* O vacancy in the vicinity of the a-SiO<sub>2</sub>/a-Y<sub>2</sub>O<sub>3</sub> interface, 1.3 Å from interface 1 in a-Y<sub>2</sub>O<sub>3</sub>, coordinated by 4 Y: TASK (remark: one site in one model; shallow levels aren't counted; a lower structure may be missing) energetically favored charge state with the Fermi level at the top of the valence band of amorphous Y<sub>2</sub>O<sub>3</sub> 2 e, defect charge state with the Fermi level at the conduction band edge of amorphous Y<sub>2</sub>O<sub>3</sub> 0.00 e